DFT results

isolated Sb adatom on the bare NiAl(110) surface; rev-vdW-DF2 (remark: the same calculation in r2SCAN+rVV10 missed its lab check on barriers); lowest hopping diffusion barrier: 0.486 eV; activation energy for surface diffusion by hopping, second-lowest-barrier direction: 0.565 eV
single Fe atom adsorbed on Ag(100); r2SCAN+rVV10 (remark: this method missed its lab check on barriers); lowest hopping diffusion barrier: 0.609 eV; activation barrier for atomic exchange between the adatom and the surface layer: 0.443 eV
a single Mo adatom on Cu(111) with Co in a quarter of its top layer; PBEsol (remark: not checked against measurements; functionals disagree on its spin; the added element's arrangement is assumed); lowest hopping diffusion barrier: 1.263 eV; activation barrier for atomic exchange between the adatom and the surface layer: 1.165 eV
a single Si adatom on bare TaC(100); rev-vdW-DF2 (remark: the same calculation in r2SCAN+rVV10 missed its lab check on barriers); lowest hopping diffusion barrier: 0.616 eV
single Zr atom adsorbed on Pd(111); r2SCAN+rVV10 (remark: this method missed its lab check on barriers; the program warned about an electronic state; the slab's magnetism may be an artefact); lowest hopping diffusion barrier: 0.120 eV
a single H adatom on bare wurtzite ZnO(10-10); r2SCAN+rVV10 (remark: this method missed its lab check on barriers; may depend on the cell and k-mesh); lowest hopping diffusion barrier: 1.060 eV; activation energy for surface diffusion by hopping, second-lowest-barrier direction: 1.746 eV
a single F adatom on Zn(0001); RPBE (remark: the same calculation in r2SCAN+rVV10 missed its lab check on barriers); lowest hopping diffusion barrier: 0.091 eV
one adsorbed zinc atom on a dimerized Ge(100)-(2×1) surface whose dimer atoms each carry a single hydrogen atom; r2SCAN+rVV10 (remark: this method missed its lab check on barriers); lowest hopping diffusion barrier: 0.192 eV; activation energy for surface diffusion by hopping, second-lowest-barrier direction: 0.209 eV